Simulation summary

compound & space group & case & functional & remark & result \\
\hline
CsScO₂ & Fd3̄m & temperature: 300 & PET-OMAD, anharmonic (SCPH) (on a structure that the potential relaxed and DFT didn't) & - & minimum static SCPH frequency in the supercell at 300 K with a machine-learning interatomic potential -79 cm-1; lowest static phonon frequency among unit-cell-doubling modes at 300 K from SCPH using a machine-learning interatomic potential -78 cm-1; σ^A(300 K) from SCPH using an ML potential 0.59 \\
Rb₄WRe₂O₁₂ & P3̄ & - & r²SCAN & without LO-TO splitting & highest Γ-point phonon frequency 1009 cm-1 \\
scheelite-type barium molybdate & I4₁/a & - & r2SCAN, of the electrons alone, at long wavelengths & - & refractive index n 1.837; birefringence Δn 0.007 \\
Nb₃Pt & Cm & - & r2SCAN, from the Fermi surface & - & average Drude plasma frequency 2.06 eV \\
SrPtS₂ & C2/m & - & GGA-PBE & - & theoretical density 5.88 g/cc; decomposition energy (negative if stable) 149 meV per atom; cohesive energy per atom 4.47 eV per atom \\
MgS2 & Pnnm & - & r2SCAN+rVV10 & - & ΔHf -1.10 eV per atom \\
RbGeBrCl₂ & Pna2₁ & - & a fit to the RPA's screening (on r2SCAN's bands) & - & inverse screening length μ 1.18 Å⁻¹ \\
K2HgSe2 & Pbam & - & r²SCAN & - & optical dielectric constant 4.20 \\
TlBaScBr₆ & P321 & - & r2SCAN+rVV10 & - & theoretical density 5.07 g/cc; decomposition energy (negative if stable) 25 meV per atom; cohesive energy per atom 3.89 eV per atom \\
LiAlS2 & I-42d & - & r²SCAN & - & net spin moment 0.00 μB per atom \\
SmMgCuAs₂ & P3m1 & temperature: 300 & r²SCAN & - & lattice thermal conductivity along the most conductive direction at 300 K (BTE, r2SCAN) 2.21 W m-1 K-1; lattice contribution to the thermal conductivity at 300 K (directional average, single isotope per element, r2SCAN + BTE) 1.78 W m-1 K-1; proportion of heat-carrying phonon scattering due to four-phonon interactions in an r2SCAN BTE calculation at 300 K 21 %; cutoff MFP giving half of the total lattice thermal conductivity at 300 K by the BTE with the r2SCAN meta-GGA 26.0 nm \\
ScPdGa & Pnma & - & r2SCAN, for the best-conducting or the mean polarisation & above a zero of ε1 at 7.02 eV that is too damped to count & energy ħω_pl of the lowest plasma resonance (highest-conductivity or mean polarisation) 13.26 eV \\